{"compound": "VScAs2Cl2", "space_group": "No. 6", "system": "nanosheet, 2 monolayers", "method": "PBE+D3(BJ)", "remark": "doubtful", "vacuum work function [eV]": 4.81}
{"compound": "In3AsP2", "space_group": "Cmc21", "method": "r2SCAN", "orientationally averaged effective hole mass (harmonic average) [mₑ]": 0.160}